{"formula": "NaCa2TlI6", "sg": "Amm2", "case": "Se_I defect (site 1 of 4), substitution level 1/18", "xc": "DFT (r2SCAN)", "calculated widest band gap in the vicinity of the Fermi level [eV]": 3.337, "calculated gap between the highest occupied and lowest unoccupied levels [eV]": 0.271}
{"formula": "LaAu4", "sg": "I4/mmm", "xc": "DFT (r2SCAN)", "cell volume per atom [A^3/atom]": 21.7}